{"formula": "HfO2/SiO2 on Si0.75Ge0.25(001) pseudomorphically strained to Si", "case": "Ge atom (bonded to 2 Si at 2.33 to 2.38 Å, 1 Al at 2.38 Å and 1 Ge at 2.42 Å; bonded to the added Al; 1.8 Å into the Si0.75Ge0.25 from the Si0.75Ge0.25/SiO2 interface at the channel's lower face) at a Si dangling bond (backed by two Ge and one O) with Al in place of the Si (charge 0; 0.7 Å into the Si0.75Ge0.25 from the Si0.75Ge0.25/SiO2 interface at the channel's lower face) in a stack", "xc": "HSE06", "remark": "one small model of the interface; the alloy is an ordered stand-in", "Ge IAO charge (ground state) [e]": -0.31}
{"formula": "Rh(111) with 4.0 Br per nm² on its terrace", "case": "etch step *RhBr2 + *Br → RhBr3(g) (the Rh is an adatom, and takes Br from the terrace), 0.99 nm² cell", "xc": "rev-vdW-DF2//r2SCAN+rVV10", "remark": "not checked against measurements; a higher saddle may lie on the way; its electronic state is in doubt; r2SCAN+rVV10's magnetism here may be an artefact; the open-shell product is less sure; the saddle may be that of another motion", "maximum energy climb along the path through desorption, from any state to a later one [eV]": 5.04}
{"formula": "a-SiO2 with 2.1 OSiMe3/nm² and 2.1 OH/nm²", "case": "etch step (*O)3Si(OSi(CH3)3) + HF(g) + H2O(g) → (*O)2SiF(OSi(CH3)3) + *OH + H2O(g) (HF breaking the Si-O back bond, with H2O as the proton's relay), Si site with initial Si-O bond lengths of 1.59, 1.61, 1.65 and 1.65 Å, cleavage of the 1.61 Å bond, 1.45 nm² surface cell", "xc": "HSE06-D3(BJ)//r2SCAN+rVV10", "remark": "r2SCAN+rVV10 missed its lab check on barriers; one patch of a glass that a learned potential made; one site of one small amorphous model; the saddle covers only part of the step", "barrier height ΔE‡ above the adsorbed pre-reaction complex [eV]": 1.09, "relative TS energy (separated reactants = 0) [eV]": 0.03, "energy barrier for the back reaction from the adsorbed product complex [eV]": 0.54}
{"formula": "transition state for the gas-phase protolysis reaction Ti(CH3O)3F + CH3OH → Ti(CH3O)4 + HF", "case": "reaction path with 2S+1 = 1", "xc": "ωB97X-D3(BJ)", "modulus of the imaginary frequency ω‡ [cm⁻¹]": 342, "net Hirshfeld charge on the first reactant moiety [e]": -0.05}
{"formula": "ordered ZnSe0.25S0.75", "sg": "P-43m", "case": "Al interstitial (Al_i), chemically ordered alloy", "xc": "HSE06", "remark": "a lower state may be missing; the host's gap may be too narrow; the guest may have taken a host atom's site; this method missed its lab check", "transition level ε(3+/+) measured from the VBM [eV]": 1.76, "transition level ε(3+/+) measured down from the CBM [eV]": 1.27, "transition level ε(+/−) measured from the VBM [eV]": 2.89, "transition level ε(+/−) measured down from the CBM [eV]": 0.14}
{"formula": "amorphous InGaZnO4 of low density (5.24 g/cm³)", "case": "O atom (neighbours Ga at 1.81 Å (which has 4 O), Zn at 1.87 Å (3 O), Zn at 1.98 Å (4 O)), defect-free, quenched sample 6, 1 eV broadening, energy scale calibrated to ZnO's measured peak", "xc": "r2SCAN with half a core hole", "remark": "not checked against measurements; a learned potential made the glass", "O K-edge peak absorption cross section (single peak) [Mb]": 1.41}
{"formula": "monoclinic HfO2", "case": "Mg-Sc pair (MgHf–ScHf), charge -1, atom: Mg with 7 O at 2.03 to 2.30 Å, part of the defect", "xc": "PBEsol ΔSCF on r2SCAN geometries", "remark": "such values missed their lab check, which had only other elements; the frozen core may make Mg's shifts 10 to 20% too large", "Mg 2p core-level binding energy shift relative to substitutional Mg on the Hf site in charge state -2 [eV]": 0.41}
{"formula": "an extra Bi atom in amorphous TiB2", "case": "relaxed from the largest voids, mean over sites", "xc": "r2SCAN", "remark": "this method missed its lab check; a learned potential made the glass; the glass settled further at some sites; an estimate, as the glass settled further at some sites; single hops understate the barrier to diffusion", "solution energy at the transition state of the lowest-barrier hop (bulk Bi reference) [eV]": 7.71}